Calculated properties

gaseous SnH3(NHtBu)⁻, doublet, anion of: (tert-butylamido)trihydridotin by ωB97X-D3(BJ) (remark: the ion is at best metastable) => maximum spin population from Hirshfeld analysis on one lone hydrogen atom attached to the central tin atom 0.19, Hirshfeld spin population on the tert-butylamido ligand 0.31
gaseous SnH3(NHMe)⁻, doublet, anion of: trihydrido(methylamido)tin by ωB97X-D3(BJ) (remark: the ion is at best metastable) => maximum spin population from Hirshfeld analysis on one lone hydrogen atom attached to the central tin atom 0.18, Hirshfeld spin population on the methylamido ligand 0.28
gaseous SnH3(NEt2)⁻, doublet, anion of: (diethylamido)trihydridotin by ωB97X-D3(BJ) (remark: the ion is at best metastable) => maximum spin population from Hirshfeld analysis on one lone hydrogen atom attached to the central tin atom 0.18, Hirshfeld spin on the diethylamide ligand 0.29
gaseous SnH3(tBu)⁻, doublet, anion of: (tert-butyl)trihydridotin by ωB97X-D3(BJ) (remark: the ion is at best metastable) => maximum spin population from Hirshfeld analysis on one lone hydrogen atom attached to the central tin atom 0.19, Hirshfeld spin population on the tert-butyl ligand 0.35
gaseous SnH3(SH)⁻, doublet, anion of: trihydrido(sulfanyl)tin by ωB97X-D3(BJ) => maximum spin population from Hirshfeld analysis on one lone hydrogen atom attached to the central tin atom 0.16, Hirshfeld spin population on the sulfanyl ligand 0.29